First-principles data

According to r2SCAN+D3(BJ)-ATM+SOC, HfMoB4 (space group Immm) has a density of states within about 0.2 eV of the Fermi level of 0.248 states/eV per atom.
According to HSE06, ScAu4Sn (space group P6/mmm) (on the lattice of YAu4Sn) (remark: doubtful: the k-mesh, or the interpolation on it, may be too coarse) has a density of states within about 0.2 eV of the Fermi level of 0.354 states/eV per atom.
According to PBEsol, B2 IrAl has a density of states within about 0.2 eV of the Fermi level of 0.266 states/eV per atom and a mean Fermi velocity of 3.646 10⁵ m/s.
According to SCAN, MoTaSe4 (space group P-6m2) has a density of states within about 0.2 eV of the Fermi level of 0.414 states/eV per atom.